| Crystal | Space group | Method | Result |
|---|---|---|---|
| Ga4O8Ti | C2/m | r2SCAN | electrons per atom (filled shells, Ga 4s) 0.5; band centre from the valence band top (filled shells, Ga 4s) -5.71 eV; electrons per atom (filled shells, Ga 4p) 0.7; band centre from the valence band top (filled shells, Ga 4p) -3.51 eV; electrons per atom (filled shells, Ti 3d) 1.9; band centre from the valence band top (filled shells, Ti 3d) -3.06 eV |
| B5CsO8 | Pnma | r2SCAN | electron density of states mass 0.55 m_e; effective density of conduction states at 300 K 1e+19 per cm³; distance to the next conduction band 0.35 eV; hole mass 6.1 m_e; hole density of states mass 8.8 m_e; effective density of valence states at 300 K 6.6e+20 per cm³ |
| Rh2SrZn3 | P6/mmm | r2SCAN | states at the Fermi level 0.22 per eV per atom |
| Bi2PtSe | R-3m | r²SCAN+rVV10 | mean Bader charge (Pt) -0.94 e; mean Bader charge (Bi) 0.82 e; mean Bader charge (Se) -0.70 e |